DFT results

According to vdW-DF2, CoNiGeSi3 in R3m has a volume per atom of 14.8 Å³ per atom. According to r²SCAN+rVV10, ZrMoTiTe6 in #146 has a volume per atom of 28.3 Å³ per atom.